Simulation summary

compound & system & method & remark & result \\
\hline
a-SiO2 surface at a coverage of 4.1 OH/nm² & band of the C-C stretch of CH3 bonded to C (mixed with the N-C stretch of CH3 bonded to N; one mode per cell) at the reacting site before the step O-H* + O-Hf(NEtMe)3* → (O)2Hf(NEtMe)2* + HNEtMe (earlier: Hf(NEtMe)4 binds at O-H and loses NEtMe as HNEtMe), in-plane cell area of 1.5 nm² & PBEsol & not checked against measurements; one small patch, and a learned potential made the glass; rough, from few k-points & in-plane IR intensity per cell (x + y) 12 km/mol \\
Si(100)-(2×1):H,NH2 (one of each per dimer, NH2 at the same end of every dimer in a row) & band of the antisymmetric N-H stretch of NH2 bonded to Si (4 modes per cell) at the reacting site before the step N-H* + HfCl4 → N-HfCl3* + HCl, in-plane cell area of 1.2 nm² & r2SCAN+rVV10 & not checked against measurements; this method's intensities are noisy on Si and Ge, and weak ones by twofold or more & per-cell infrared absorption intensity for light polarized normal to the surface 3.3 km/mol \\
β-Si3N4(0001) surface terminated with 6.0 NH2 and 6.0 NH per nm² & band of the torsion of NH2 bonded to N (mixed with the skeletal bend at Mo bonded to four F and two N; one mode per cell) at the reacting site after the step N-MoF5* + N2H4 → N-MoF4(NHNH2)* + HF (earlier: MoF6 binds at N-H and loses F as HF; one surface proton had also moved), in-plane cell area of 1.5 nm² & PBEsol & not checked against measurements; the product may have lower forms; less sure, as it couples to atoms that were held; rough, from few k-points & in-plane IR intensity per cell (x + y) 14 km/mol \\
AlN(10-10) slab with a single H adsorbed on every top-layer N and a single NH2 on every top-layer Al & band of the rock of CH3 bonded to N (mixed with the rock of CH3 bonded to C; the highest in wavenumber of 3 such; 3 modes per cell) at the reacting site after the step N-H* + Hf(NEtMe)4 → N-Hf(NEtMe)3* + HNEtMe, in-plane cell area of 0.9 nm² & r2SCAN+rVV10 & not checked against measurements; noisy force constants; the product may have lower forms & per-cell infrared absorption intensity for light polarized normal to the surface 4.8 km/mol \\
hydroxylated wurtzite ZnO(0001), with 5.6 bridging OH per nm² & band of the O-H stretch of OH bonded to three Zn (one mode per cell) at the reacting site after the step O-H* + MoO2Cl2 → O-MoO2Cl* + HCl, 1.1 nm² cell & PBEsol & not checked against measurements; the slab has an unscreened polarization field; the product may have lower forms; rough, from few k-points & in-plane IR intensity per cell (x + y) 32 km/mol \\
hydroxylated α-Al2O3(0001), with 15.3 bridging OH per nm² & band of the O-H stretch of hydrogen-bonded OH bonded to two Al (one mode per cell) at the reacting site after the step O-H* + O-HfCl3* → (O)2HfCl2* + HCl (earlier: HfCl4 binds at O-H and loses Cl as HCl), 1.4 nm² cell & r2SCAN+rVV10 & not checked against measurements; the product may have lower forms & per-cell infrared absorption intensity for light polarized normal to the surface 0.0 km/mol \\
hydroxylated (001) surface of monoclinic HfO2 with 7.6 bridging OH groups per nm² & band of the bend of OH bonded to two Hf (the highest in wavenumber of 3 such; 3 modes per cell) at the reacting site before the step O-H* + HfCl4 → O-HfCl3* + HCl, in-plane cell area of 1.1 nm² & rev-vdW-DF2 & not checked against measurements & per-cell infrared absorption intensity for light polarized normal to the surface 2.4 km/mol \\
(2×1)-reconstructed Ge(100) surface with each dimer atom capped by a single H & band of the Ge-H stretch of GeH bonded to three Ge (3 modes per cell) at the reacting site after the step Ge-H* + Hf(NMe2)4 → Ge-Hf(NMe2)3* + HNMe2, in-plane cell area of 1.3 nm² & PBEsol & not checked against measurements; the product may have lower forms; rough, from few k-points & in-plane IR intensity per cell (x + y) 160 km/mol \\
Si0.5Ge0.5(100)-(2×1), with one H on each dimer atom & band of the bend of SiH bonded to three Ge (2 modes per cell) at the reacting site before the step Si-H* + SiMe3(NMe2) → Si-SiMe3* + HNMe2, 1.2 nm² cell & rev-vdW-DF2 & not checked against measurements; one random arrangement of the alloy & per-cell infrared absorption intensity for light polarized normal to the surface 0.3 km/mol \\
clean Si0.25Ge0.75(001)-2×1 & band of the symmetric Si-H stretch of SiH2 bonded to two Si (one mode per cell) at the reacting site after the step Si2H6(g) → Si2H5* + H* (at the two atoms of one dimer (bare Si and bare Si)), in-plane cell area of 2.5 nm² & PBEsol & not checked against measurements; the product may have lower forms & per-cell infrared absorption intensity for light polarized normal to the surface 18 km/mol \\